According to HSE06, Sn on Hf's site next to W on Hf's site in monoclinic HfO2 (P21/c) (charge -2, spin 1, about C1 symmetry, nucleus: Hf with 7 O at 2.06 to 2.26 Å, 3.39 Å from the atom with the most spin) (remark: hardly checked against measurements for such a metal; the isotropic part lacks core polarization) has a ¹⁷⁷Hf Fermi contact hyperfine interaction of 6.82 MHz and an axial part (A∥ − A_iso)/2 of the ¹⁷⁷Hf hyperfine tensor of -0.22 MHz.
At the r²SCAN+rVV10 level, the reaction O-AlMe2* + MeOH → O-AlMe(OMe)* + CH4 (co-reactant's ligand exchange; following O-H* + AlMe3 → O-AlMe2* + CH4; the grafted Al is bonded to one O and one OH of the surface) on α-cristobalite SiO₂(101) surface with 4.9 single silanol groups/nm² (A_cell = 1.63 nm²) (remark: this method missed its lab check on barriers) shows an activation energy E_a measured from the adsorbed state of 0.83 eV, an energy of the transition state with respect to the infinitely separated reactants of -0.21 eV and a ΔE‡_rev (adsorbed products → TS) of 1.13 eV.
According to ωB97X-D3(BJ), the product complex of the gas-phase ligand exchange Ni(CH2CHCH2)Cp + GeH4 → NiHCp + GeH3CH2CHCH2 (calculated as a singlet) has an interatomic distance R(Ni-C) for the bond cleaved during the reaction of 1.98 angstrom, a Ni-C MBO (bond broken on reaction) of 1.30, an interatomic distance R(Ge-H) for the bond cleaved during the reaction of 3.39 angstrom, a Ge-H MBO (bond broken on reaction) of 0.00, a Ni–H separation for the bond created by the reaction of 1.44 angstrom and a Ni-H Mayer bond order (bond formed by the reaction) of 0.90.
According to rev-vdW-DF2, the reaction TiCpCl3* + H* → TiCl3* + CpH* on Si/Ti-terminated Ti5Si3(0001) (remark: this method puts whole depositions too far uphill; the program warned about an electronic state) has an energy change of the surface reaction, each species adsorbed on its own of -0.50 eV.
According to r²SCAN on HSE06 geometries, Ir on Zn's site in wurtzite ZnO (P63mc) (charge +1, spin 1, about Cs symmetry, nucleus: O with 3 Zn at 1.96 to 2.04 Å and 1 Ir at 2.01 Å, 2.01 Å from the atom with the most spin, mean of 2 alike) (remark: the sign means little, as η is near 1) has a ¹⁷O quadrupolar coupling constant C_Q of -3.24 MHz.
According to r2SCAN, the Ge_Zr–Ge_Zr pair in m-ZrO₂ (charge -2, atom: Ge with 6 O at 1.86 to 2.25 Å, part of the defect) has a QTAIM atomic charge of Ge in the ground state of 2.48 e.
According to r²SCAN on HSE06 geometries, K_Al in wurtzite AlN (P6₃mc) (charge -1, spin 1/2, about Cs symmetry, nucleus: Al with 4 N at 1.86 to 1.89 Å, 1.88 Å from the atom with the most spin, mean of 2 alike) has a quadrupole coupling constant C_Q(²⁷Al) of -4.56 MHz and an integrated spin magnetization in the atom's Voronoi volume of -0.005 electrons.
According to ωB97M-V//ωB97X-D3(BJ), the gas-phase dissociation B(iPr)3 → B(iPr)2 + iPr (remark: not checked against measurements) has a bond dissociation energy (BDE) at 0 K of 4.16 eV.